r2SCAN ΔSCF gives a Zn atom (with a share of the trapped electrons; neighbours O at 1.92 and 1.93 Å; nearest metal In at 2.51 Å; 4.99 Å from the defect) at interstitial H (charge -1; as a hydroxyl; nearest metals Ga at 2.4 Å, In at 2.5 Å, Zn at 2.7 Å, In at 2.9 Å and In at 3.0 Å) in a-InGaZnO₄ at a low density of 4.75 g/cm³ (remark: not checked against measurements; a learned potential made the glass; metals trap two of the electrons, and in HSE06 such forms are almost never as stable as charge +1; without the cell's charged background, about 0.2 eV higher per unit of positive charge) a core-level Zn 2p binding-energy shift (relative to its element's mean in the defect-free film) of 0.23 eV.